{"compound": "MoVN2", "space_group": "P-6m2, no. 187", "system": "(11-20) surface plane, d_slab = 7.0 Å", "method": "DFT-r2SCAN", "surface energy [J/m²]": 2.79}
{"compound": "Mg3Ba", "space_group": "P6_3/mmc, no. 194", "system": "(0001) surface plane, d_slab = 8.0 Å", "method": "r2SCAN+rVV10", "remark": "doubtful: the cell, or its vacuum, may be too small for this result", "surface energy [J/m²]": 0.58}
{"compound": "LiSbO3", "space_group": "R-3c, no. 167", "system": "(11-20) surface plane, d_slab = 7.8 Å", "method": "PET-OMAD-S (machine-learned potential)", "surface energy [J/m²]": 1.46}
{"compound": "SrZn2F6", "space_group": "C2/m", "system": "(010) surface, 6.0 Å film", "method": "HISS", "remark": "doubtful: it includes the strain energy of another functional's geometry", "surface energy [J/m²]": 0.48}